DFT results

* tetragonal CdSnO₂ in #99: rev-vdW-DF2 ⟨d_NN⟩ 2.224 angstrom, length of lattice vector a 3.973 angstrom, ⟨d_NN⟩ (Cd site, 4-fold coordination) 2.235 angstrom
* trigonal CdGe₂SnO₅ in #156, lattice fixed to that of ZnGe₂SnO₅: rVV10 ⟨d_NN⟩ 2.106 angstrom, ⟨d_NN⟩ (Cd site, 3-fold coordination) 2.082 angstrom
* monoclinic MnGeS₂ in #12, lattice fixed to that of MnSnS₂: DFT (PBE) ⟨d_NN⟩ 2.715 angstrom, ⟨d_NN⟩ (Ge site, 6-fold coordination) 2.825 angstrom
* Cs2CuBiBr6 in P4/mmm, on the lattice of Cs2CuBiI6: DFT (PBEsol) ⟨d_NN⟩ 3.084 angstrom, ⟨d_NN⟩ (Br site, 2-fold coordination) 2.952 angstrom
* Al3PAsSb in Cm, on the lattice of Ga3PAsSb: DFT (PBEsol) ⟨d_NN⟩ 2.424 angstrom, ⟨d_NN⟩ (Al site, 4-fold coordination) 2.486 angstrom
* monoclinic RhCo₄Ni in #8, biaxially strained by +3% in the (001) plane, cell otherwise fixed: DFT (PBE) ⟨d_NN⟩ 2.514 angstrom, shortest Ni–neighbor distance in the first coordination shell 2.489 angstrom, longest center-to-vertex distance in the Ni coordination polyhedron 2.658 angstrom
* tetragonal ordered Ga₀.₈Al₀.₂As in #119, lattice fixed to that of Ga₄AlP₅: DFT (PBE) ⟨d_NN⟩ 2.383 angstrom, ⟨d_NN⟩ (As site, 4-fold coordination) 2.385 angstrom
* hexagonal RbSn₂AsBr₂ in #187, shear strain of +0.75% between the [11̄00] and [112̄0] directions: DFT (PBEsol) ⟨d_NN⟩ 3.107 angstrom, shortest As–neighbor distance in the first coordination shell 2.940 angstrom, longest center-to-vertex distance in the As coordination polyhedron 2.949 angstrom
* rhombohedral ordered Zr₀.₇₅Ti₀.₂₅N in #166, shear strain of +5.4% between the [11̄00] and [0001] directions: DFT (PBE) ⟨d_NN⟩ 2.217 angstrom, shortest Zr–neighbor distance in the first coordination shell 2.246 angstrom, longest center-to-vertex distance in the Zr coordination polyhedron 2.340 angstrom
* monoclinic ordered Ga₀.₅Al₀.₅As₀.₇₅Sb₀.₂₅ in #6, lattice fixed to that of Ga₂Al₂P₃Sb: r2SCAN meta-GGA ⟨d_NN⟩ 2.413 angstrom, ⟨d_NN⟩ (As site, 4-fold coordination) 2.404 angstrom
* tetragonal V₃Mn₃Ga₂N₂ in #115, biaxially strained by -1.5% in the (110) plane, cell otherwise fixed: DFT (PBE) ⟨d_NN⟩ 2.059 angstrom, shortest Ga–neighbor distance in the first coordination shell 2.644 angstrom, longest center-to-vertex distance in the Ga coordination polyhedron 2.770 angstrom
* trigonal ScLuAl₂O₆ in #164, shear strain of +2.25% between the [0001] and [11̄00] directions: DFT (PBE) ⟨d_NN⟩ 1.929 angstrom, shortest Sc–neighbor distance in the first coordination shell 2.133 angstrom, longest center-to-vertex distance in the Sc coordination polyhedron 2.155 angstrom
* InAlAsSb in Pmm2, +3% biaxial strain in the (100) plane, other dimensions held: DFT (PBE) ⟨d_NN⟩ 2.690 angstrom, shortest As–neighbor distance in the first coordination shell 2.574 angstrom, longest center-to-vertex distance in the As coordination polyhedron 2.747 angstrom
* hexagonal ZrMoSe₄ in #187, lattice fixed to that of ZrMoS₄: rev-vdW-DF2 ⟨d_NN⟩ 2.581 angstrom, ⟨d_NN⟩ (Se site, 3-fold coordination) 2.581 angstrom
* monoclinic ordered InSe₀.₅S₀.₅ in #6, biaxially strained by +2.4% in the (001) plane, cell otherwise fixed: PBE+D3(BJ) ⟨d_NN⟩ 2.608 angstrom, shortest S–neighbor distance in the first coordination shell 2.562 angstrom, longest center-to-vertex distance in the S coordination polyhedron 2.581 angstrom
* monoclinic ordered Ge₁.₅Si₁.₅N₄ in #6, biaxially strained by -3% in the (001) plane, cell otherwise fixed: DFT (PBE) ⟨d_NN⟩ 1.748 angstrom, shortest Si–neighbor distance in the first coordination shell 1.718 angstrom, longest center-to-vertex distance in the Si coordination polyhedron 1.748 angstrom